DFT results

formula, space group, case, functional, result
CrB-type BaPb, Cmcm, "(001) surface, 7.2 Å film", AM05, work function 2.14 eV
GeSb2Te4, R-3m, "neutral Ge vacancy, 28-atom cell, from the pure elements", PET-OMat-S (machine-learned potential), formation energy 0.45 eV
Zr3CN, R-3, "neutral native C interstitial (C(i)), 30-atom cell, from the pure elements", MACE-MPA-0 (machine-learned potential), formation energy -1.11 eV
WGeSi, I4mm, "neutral Ge-on-Si antisite, under -1% of biaxial strain in the (001) plane, 27-atom cell", DFT-PBE, density of states within about 0.4 eV of the Fermi level 0.222 states/eV per atom